[PBE+D3] Sb2Se2Te [No. 166], +1% (0001) biaxial strain (remark: doubtful: the gap is so narrow that the bands may be crossed or inverted): calculated band gap Eg = 0.1 eV